| Crystal | Symmetry | Case | Theory | Remark | Surface energy γ [J/m²] | experiment |
|---|---|---|---|---|---|---|
| (100)-oriented Fr2SnI4 surface | I4/mmm, no. 139 | 6.1 Å film | r2SCAN meta-GGA | - | 0.07 | - |
| (110)-oriented TaMnRuGa surface | F-43m, no. 216 | 6.4 Å film | PET-OMat-S (machine-learned potential) | - | 2.03 | - |
| (101)-oriented MnAu4Ag surface | P4/mmm, no. 123 | 9.4 Å film | GGA-PBEsol | not the ground state | 1.43 | - |
| (101)-oriented W2Mo surface | I4/mmm, no. 139 | 11.9 Å film | DFT-LDA | doubtful: it includes the strain energy of another functional's geometry | 4.01 | - |
| (11-20)-oriented Hf4AuZnC2 surface | P-6m2, no. 187 | 8.1 Å film | r2SCAN+SOC | doubtful: it includes the strain energy of another functional's geometry | 2.06 | - |
| CsYbI3 | Pnma | (001) surface, 8.3 Å film | BEEF-vdW | doubtful: it includes the strain energy of another functional's geometry | 0.21 | - |
| (11-20)-oriented MgHg2ZnS4 surface | R3m, no. 160 | 6.0 Å film | r2SCAN meta-GGA | - | 0.41 | - |
| (100)-oriented Zr2IrPtSi2 surface | Pmn2_1, no. 31 | 5.8 Å film | GGA-PBEsol | - | 2.60 | - |
| (110)-oriented RuRh2NiAl4 surface | P4mm, no. 99 | 6.3 Å film | r2SCAN+rVV10 | - | 2.37 | - |
| (010)-oriented silicon carbide surface | Amm2, no. 38 | 15.7 Å film | HISS | doubtful: it includes the strain energy of another functional's geometry | 2.87 | SiC (phase not stated): mean surface energy 2.8 J/m² (ceramic) |
| (110)-oriented Cu5Al4 surface | I4/mmm, no. 139 | 22.2 Å film | GGA-PBEsol | - | 1.50 | - |
| (11-20)-oriented RuCo2Ni surface | P-6m2, no. 187 | 5.1 Å film | SevenNet-l3i5 (machine-learned potential) | - | 2.50 | - |